Computed values

r2SCAN predicts that TaIrCoNi (space group I-4m2, No. 119) (remark: without LO-TO splitting) has a highest Γ-point phonon frequency of 203 cm⁻¹.